## amorphous SiO2 sandwiched between TaN(001) electrodes with 4.0 additional O atoms/nm², Ta atom (bonded to 2 O at 1.93 to 2.30 Å and 4 N at 2.13 to 2.31 Å; bonded to the added O; in the electrode's outer plane) at O on N's site (in the electrode's outer plane) in a stack
LAK ΔSCF on r²SCAN geometries results
remark: atoms' shifts narrowly missed their lab check; one small model of the interface
ΔEB(Ta 4f) relative to TaF5 vapor (solid referred to the Fermi level, vapor to the vacuum level): -11.05 eV
Ta 4f core-level shift relative to the mean binding energy inside the defect-free electrode: 0.68 eV